r2SCAN+rVV10 predicts that P-3m1 SrMg2N2(0001) on P63/mmc MoSe2(0001) has a work of separation of 0.517 J/m^2, a smallest cross-interface atomic separation of 2.82 Å and an interfacial dipole energy of -0.729 eV.

r2SCAN+rVV10 predicts that a BeTe(110) (F-43m)/SrTiO3(110) (Pm-3m) stack has a work of separation of 1.50 J/m^2, a smallest cross-interface atomic separation of 1.56 Å and an interfacial dipole energy of 1.44 eV.

r2SCAN+rVV10 gives a TiC(100) (Fm-3m)/TaAs(001) (I41md) stack a smallest cross-interface atomic separation of 2.12 Å and a work function of TiC minus that of TaAs of 0.195 eV.

r2SCAN+rVV10 gives a Cu(111) (Fm-3m)/Mg2Ge(111) (Fm-3m) stack (remark: this method failed a lab check: work of separation) a work of separation of 1.58 J/m^2.

r2SCAN+rVV10 with HSE06 band edges predicts that a BeSe(110) (F-43m)/LaYO3(001) (Pnma) heterostructure has a band offset VBM(BeSe) − VBM(LaYO3) of 3.40 eV and a band offset CBM(BeSe) − CBM(LaYO3) of 0.376 eV.

r2SCAN with hybrid band edges predicts that the Y0.9Si0.1O1.55–GaN interface (remark: a learned potential made the glass; this method failed a lab check: barrier for electrons) has a conduction band offset (CBO, Y0.9Si0.1O1.55 minus GaN) of 1.59 eV.

dielectric-dependent PBE0 gives the Hf0.7Al0.3O1.85–GaN interface (remark: a learned potential made the glass) a calculated forbidden gap width of the dielectric of 6.38 eV.

r2SCAN+rVV10 with HSE06 band edges gives a KLuS2(10-14) (R-3m)/SrTiO3(110) (Pm-3m) heterostructure a band offset VBM(KLuS2) − VBM(SrTiO3) of 2.09 eV and a band offset CBM(KLuS2) − CBM(SrTiO3) of 2.03 eV.